According to r2SCAN, AgI2O5F in #7 has a volume per atom of 16.6 Å³/atom. At the r2SCAN level, V3Sn in #63 shows a mass per unit volume of 7.28 g/cc, a formation energy with respect to competing phases of 33 meV atom⁻¹, a cohesion energy of 4.43 eV/atom and a total DOS at the Fermi energy of 0.77 per eV per atom. According to r2SCAN, HgZn3 in #187 has a volume per atom of 17.4 Å³/atom. At the HSE06 level, TlFeSe2 in #43 shows a calculated lowest direct bandgap of 1.73 eV. According to r2SCAN+rVV10, SrSc2Te4 in #10 has a volume per atom of 33.2 Å³/atom. According to linear response in PBEsol, LaBeSi in P63/mmc has an electron-phonon coupling constant λ of 0.63. According to anisotropic Eliashberg theory in PBEsol, ZrTa2Mo in #225 has a T_c obtained by solving the anisotropic Eliashberg equations of 12.1 K. At the r2SCAN, of the electrons alone, at long wavelengths level, LiBiSe2 in #156 shows an optical index n of 2.985 and an optical anisotropy Δn of 0.855. According to PBE, Nb4Mn4GaSb3 in #215 has a magnetic moment per atom of 0.50 μB per atom. According to r2SCAN with independent particles and HSE06's gap, at long wavelengths, Hg3Ge3Si5O17 in #1 has an IPA birefringence Δn(0) in the static limit of 0.359 and a long-wavelength refractive index (IPA) of 1.87. At the r2SCAN, from the optical spectrum level, Ba5Nb8O18 in #123 shows an intraband plasma frequency of 3.47 eV. According to r2SCAN, Cs3TlCl4 in R3m has a hole effective mass in the heaviest direction of 0.928 mₑ, a splitting between the top two valence bands at the VBM of 1.30 eV, a heavier-carrier mean m* of 1.25 mₑ and an average effective mass m* of the heavier charge carrier relative to that of the lighter one of 1.35. At the r2SCAN level, Li4Pd2SiAs in P-4m2 shows an energy width ΔE of the transparent range above the lowest plasmon resonance of 0.00 eV, an energy width of the hyperbolic regime of 0.00 eV, a C* of 60, a CIE L* of 84, an a* (+ red, − green) of 0.00 and a b* value of 60. According to r2SCAN, Sc3B4S in #187 has an electrical resistivity due to phonon scattering at room temperature in the direction of highest conductivity, calculated with r²SCAN of 13.69 μΩ cm, a resistivity ratio of the least conductive to the most conductive direction at the r2SCAN level of 2.24, a ρ_ph(77 K) from Ziman's formula with r2SCAN of 0.54 μΩ cm, a temperature coefficient of resistivity (TCR) due to electron-phonon scattering at room temperature of 0.52 % per K, a Drude relaxation time at room temperature (r2SCAN) of 17.0 fs and a plasma energy ħω_p (r2SCAN) of 4.15 eV. At the r2SCAN level, Mo2CH in I41/amd shows a magnetic moment per atom of 0.00 μB per atom. At the r2SCAN, from the optical spectrum level, LuMg2Ni in #63 shows an intraband plasma frequency of 4.62 eV. At the r2SCAN level, LiInGeS4 in Pc shows an electronic part of the relative permittivity at the r²SCAN level of 4.89. According to r2SCAN+rVV10, from the optical spectrum, AgTe2 in #164 has an intraband plasma frequency of 4.65 eV. At the r2SCAN level, H2B2P2O7 in #5 shows a mass per unit volume of 2.26 g/cc, a formation energy with respect to competing phases of 39 meV atom⁻¹ and a cohesion energy of 5.35 eV/atom. At the r2SCAN level, Li2NiSi in F-43m shows a solar-weighted absorptance of a planar surface of 29 %, a Q_LSP (−ε′/ε″) at 633 nm of 1.01, a R(633 nm) of 66 %, a visible light transmittance of a film 10 nm thick of 49 %, a difference in reflectivity between polarization directions at a wavelength of 633 nm of 0 points and an average interband ε_2 from 800 to 2500 nm of 12.2. At the r2SCAN+rVV10, from the optical spectrum level, Hg4TaCl6 in #12 shows an intraband plasma frequency of 4.69 eV. At the r2SCAN level, TiMoRe in #164 shows a heat of formation of -0.31 eV/atom. At the HSE06 level, K2HgSnTe4 in #121 shows a calculated lowest direct bandgap of 1.36 eV. At the r2SCAN level, Fe2CoCu2Al4 in #139 shows a volume per atom of 11.8 Å³/atom.